According to r²SCAN with a full core hole, a random O atom in amorphous InGaZnO_x (In/Ga/Zn molar ratio 5/1/3) (in the absence of defects) (remark: such values missed their lab check; a learned potential made the glass) has an O K-edge XAS centroid (528–548 eV, 1 eV broadening, calibrated to the measured ZnO peak, averaged over 48 sites) of 538.43 eV, a lowest O K-edge XAS centroid among 48 sites (528–548 eV window, 1 eV broadening, aligned to the experimental peak of ZnO) of 537.93 eV, an O K-edge XANES centroid energy (max. of 48 sites, range 528–548 eV, broadening 1 eV, calibrated to the expt. ZnO peak) of 538.90 eV, an O K-edge centroid scatter (1σ, 48 sites) of 0.24 eV and an E_centroid (O K-edge XAS, 528–548 eV, 1 eV broadening, calibrated to expt. ZnO peak, avg. of the 6 sites bonded to 2 In + 1 Ga) of 538.51 eV.